crystal	symmetry	case	method	remark	defect formation enthalpy ΔHf [eV]
palladium ditelluride (PdTe₂)	Pa3̄	neutral Vac(Te), 24-site supercell, μ_Te at the Te-rich limit	GGA-PBE	doubtful: it includes the strain energy of another functional's geometry	1.3
ZnSnP2	P-4m2	neutral Sn vacancy, 32-atom cell, from the pure elements	GGA-PBE	-	4.4
ordered Sc₀.₇₅In₀.₂₅N	Pm3̄m	neutral Vac(N) (next to 6 Sc), 32-atom supercell, elemental reference states	PET-OMat-S (machine-learned potential)	-	3.9
GeSi₂N₄	P2₁/m	neutral Ge(Si) (site 1 of 2), 28-atom supercell, elemental reference states	GGA-PBEsol	-	2.5
BiSb₃STe₅	Cm	neutral Vac(Te) (site 3 of 5), 30-atom supercell, elemental reference states	r2SCAN+D4	doubtful: it includes the strain energy of another functional's geometry	1.3
Y₃Sc₄InN₈	Pmmm	neutral Vac(Y) (site 2 of 3), 32-atom supercell, elemental reference states	LDA	doubtful: it includes the strain energy of another functional's geometry	9.7
Ag₉InSnSb	P4mm	neutral Vac(Ag) (next to 8 Ag and 4 Sb), 24-atom supercell, elemental reference states	GGA-PBE	doubtful	0.5
zirconium silicon telluride (ZrSiTe)	P4/nmm	neutral Teᵢ, 24-atom supercell, elemental reference states	GGA-PBEsol	-	4.1
Nb₂MoReS₈	Pmm2	neutral Vac(Nb) (site 2 of 2), 24-atom supercell, elemental reference states	MACE-MPA-0 (machine-learned potential)	doubtful: it includes the strain energy of another functional's geometry	5.3
wurtzite gallium monophosphide	-	neutral Vac(Ga), 36-site supercell, μ_Ga at the Ga-rich limit	MACE-MPA-0 (machine-learned potential)	-	2.7
Sn2Ge5Si	P3m1	neutral H interstitial, 32-atom cell, from the pure elements	GGA-PBE	doubtful: it includes the strain energy of another functional's geometry	1.2
ordered Ge₀.₄Si₀.₆	R3̄m	neutral Fᵢ, 30-site supercell, μ_Si at the Si-rich limit	SevenNet-l3i5 (machine-learned potential)	-	-1.2
NaInSe₂	R3̄m	neutral Na(In), 28-atom supercell, elemental reference states	GGA-PBEsol	-	1.4
schafarzikite-type zinc antimonite	-	neutral Vac(O) (next to 2 Sb and 1 Zn), 28-atom supercell, elemental reference states	GGA-PBEsol	-	3.5
InAlPAs	Pm	neutral In(As) (site 2 of 3), 24-atom supercell, elemental reference states	SevenNet-l3i5 (machine-learned potential)	-	2.2
In₂Al₅As₇	I4̄m2	neutral Vac(As) (site 2 of 4), 28-atom supercell, elemental reference states	GGA-PBEsol	-	2.8
ordered Mg₀.₅Zn₀.₅O	P4̄m2	neutral Vac(O), 32-atom supercell, elemental reference states	r²SCAN	-	5.2
WMo₂S₄Se₂	P3m1	neutral Mo(Se) (next to 3 Mo), 36-atom supercell, elemental reference states	rev-vdW-DF2	-	4.6
Ga₇P₄As₂Sb	P1	neutral Vac(Ga) (next to 1 As, 1 P and 2 Sb), 28-atom supercell, elemental reference states	PET-OMAD-S (machine-learned potential)	-	2.2
cubic thallium monoiodide	-	neutral Iᵢ, 32-site supercell, μ_I at the I-rich limit	PET-OMat-S (machine-learned potential)	-	0.9
NbRu₂Ir	P4/mmm	neutral Vac(Ir), 32-atom supercell, elemental reference states	GGA-PBEsol	-	3.6
Cd3HgZnSe5	Cm	neutral Cd vacancy (site 2 of 4), 40-atom cell, from the pure elements	PET-OMAD-S+D3(BJ) (machine-learned potential)	-	2.6
PbSiC₂	P4̄m2	neutral Vac(Si), 32-atom supercell, elemental reference states	GGA-PBE	-	7.0
Ta2O5	Pbam	neutral H interstitial, 28-atom cell, O-rich	SevenNet-l3i5 (machine-learned potential)	-	0.5
Ti7WC4	R3m	neutral C interstitial, 24-atom cell, from the pure elements	optB88-vdW	doubtful: it includes the strain energy of another functional's geometry	-2.3
Y2Sc3AlN6	C2/m	neutral Sc vacancy (site 2 of 2), 36-atom cell, from the pure elements	MACE-MPA-0+D3(BJ) (machine-learned potential)	-	8.1
ordered PbSe₀.₇₅Te₀.₂₅	R3̄m	neutral Se(Te), 32-atom supercell, elemental reference states	PET-OMat-S (machine-learned potential)	-	-0.3
LiC	Immm	neutral Li vacancy, under -1.2% of biaxial strain in the (001) plane, 32-atom cell, Li-rich	PET-OMat-S+D3(BJ) (machine-learned potential)	-	3.0
ordered Ge₀.₂₅Si₀.₇₅	P3m1	neutral Vac(Ge), 36-site supercell, μ_Ge at the Ge-rich limit	rSCAN	doubtful: it includes the strain energy of another functional's geometry	3.5
dhcp Al	P63/mmc	neutral Al interstitial, 48-atom cell, from the pure elements	LDA	doubtful: it includes the strain energy of another functional's geometry	2.4
R8 elemental silicon	-	neutral Siᵢ, 32-atom supercell, elemental reference states	modified Tersoff (force field)	doubtful: it relaxed to a cell whose proportions differ from the given one's by over 8%	1.9
chalcopyrite magnesium silicon arsenide	-	neutral Hᵢ, 32-atom supercell, elemental reference states	optB88-vdW	doubtful: it includes the strain energy of another functional's geometry	1.9